According to VASP (PBEsol, Makov-Payne), threefold vacancy beside two Ti in HfO2 at Δμ(O) = −4.15 eV has a depth of the first electron of 1.61 eV, a relaxation energy of the first electron of 0.711 eV and a binding energy of 0.939 eV.